Simulation summary

r2SCAN predicts that LiAuF₆ (space group P3̄1c) has a density of 5.48 g/cm³, an energy above competing phases of 7 meV/atom and a cohesive energy of 2.91 eV/atom. r2SCAN predicts that half-Heusler LiCdAs has a density of 5.22 g/cm³, an energy above competing phases of -73 meV/atom and a cohesive energy of 2.43 eV/atom.